r2SCAN meta-GGA predicts that the rhombohedral FeNi$_{2}$Ir$_{2}$ (01-12) surface [#166] has a work function of 4.96 eV. RPBE gives the monoclinic Cr$_{3}$Se$_{5}$ (001) surface [#10] (slab: large) an energy of hydrogen adsorption with the revised Perdew–Burke–Ernzerhof (RPBE) functional of -0.21 eV, an adsorption energy of OH calculated with the RPBE functional of 0.96 eV and a RPBE adsorption energy of H relative to that of OH of -1.18 eV.